First-principles data

orthorhombic Co-Pt compound CoPt$_2$ (001) (space group #63), d$_{slab}$ = 3.8 Å
functional: LDA
work function: 5.49 eV

tetragonal palladium manganese telluride Pd$_2$MnTe$_4$ (space group #141), Se at the Te position, 1-in-16 replacement
functional: r2SCAN
remark: doubtful: it includes the strain energy of another functional's geometry
substitutional energy: -0.13 eV

Sr-Cu compound SrCu, (11$\bar{2}$0)-oriented film, ≈8 Å thick, Cu → Ag substitution at the outermost Cu sites
functional: PBEsol
average distance from each atom to its closest neighbor: 2.806 angstrom
out-of-plane distance between the outermost atoms: 6.672 angstrom
nearest-neighbour separation between a substitutional atom and the host film: 2.568 angstrom

Cu3AgCd2Sn2Se8 (space group C2)
functional: B1WC
remark: doubtful: it includes the strain energy of another functional's geometry
ΔE$_{mix}$ vs. I$\bar{4}$2m Cu$_2$CdSnSe$_4$ and I$\bar{4}$2m Ag$_2$CdSnSe$_4$: 2.965 meV per atom

tetragonal zirconium titanium nitride ZrTi$_6$N$_7$ (space group #139), Cl at the N position (site 1 of 4), with 14.3% chlorine
functional: PBEsol
density of electronic states g(E) within roughly 0.4 eV on either side of the Fermi level: 0.452 states/eV per atom

orthorhombic Ag-Cu compound Ag$_4$Cu (001) (space group #63), d$_{slab}$ = 4.0 Å
functional: r2SCAN
remark: doubtful: the k-mesh, or the interpolation on it, may be too coarse
density of electronic states g(E) within roughly 0.2 eV on either side of the Fermi level: 0.367 states/eV per atom

triclinic Sr-Ca-Ir-Pd compound Sr$_2$Ca$_3$IrPd (space group #2)
functional: WC
calculated bandgap: 0.00 eV

monoclinic Nb-W-Mo compound NbW$_4$Mo (100) (space group #12), d$_{slab}$ = 15.5 Å
functional: HSE06
density of electronic states g(E) within roughly 0.2 eV on either side of the Fermi level: 0.420 states/eV per atom

niobium oxide dibromide, Sb at the Nb position in a sheet, 1-in-8 replacement
functional: HSE06
cell parameter a: 3.937 angstrom
b: 7.260 angstrom
out-of-plane distance between the outermost atoms: 4.195 angstrom
mean dopant–neighbour distance over the 2 closest atoms: 2.213 angstrom
areal strain based on area per atom: 4.585 %

tetragonal indium gallium nitride In$_3$GaN$_4$ (space group #115), neutral native N interstitial, 32-atom simulation cell
functional: PBEsol
remark: doubtful: the moment doesn't fit the electron count, so bands are partly filled on this k-mesh
total spin moment m$_s$ of the cell: 1.222 Bohr magnetons
maximum local spin moment: 0.275 Bohr magnetons

orthorhombic Rh-Cd compound Rh$_2$Cd$_5$ (space group #55), neutral Cd-site vacancy (site 3 of 3), 28-atom supercell, Rh-rich conditions
functional: r2SCAN
E$_f$: 0.77 eV

hexagonal barium aluminum silicide Ba$_5$Al$_5$Si (space group #187), neutral Al-site vacancy (3-fold site), 44-atom cell, μ$_i$ = μ$_i$(pure element)
functional: HSE06
remark: doubtful: it includes the strain energy of another functional's geometry
E$_f$: 1.24 eV

hexagonal Ni$_3$In, W at the Ni position, 1-in-18 replacement
functional: r2SCAN
remark: doubtful: it includes the strain energy of another functional's geometry
substitutional energy: 1.04 eV

LaAu4Ga3 (space group P4/mmm), Cd substituting for Ga (5-fold site), 1 in 12
functional: r2SCAN
cell parameter a: 4.517 angstrom
c-axis lattice parameter: 7.994 angstrom
mean dopant–neighbour distance over the 5 closest atoms: 2.751 angstrom
volume change per atom: 1.228 %

orthorhombic dimolybdenum carbide (space group #58)
functional: PET-MAD-S 1.6 (machine-learned potential)
average volume per atom: 12.4 Å3/atom

rhombohedral Pd-Ni-Zn compound Pd$_2$Ni$_2$Zn$_3$ (10$\bar{1}$1) (space group #166), d$_{slab}$ = 7.0 Å
functional: HSE06
work function: 4.09 eV